At the PBEsol level, the (001) face of HfTiO4 [C2/m] (slab thickness = 7.2 Å) shows a surface energy of 0.9 J/m2.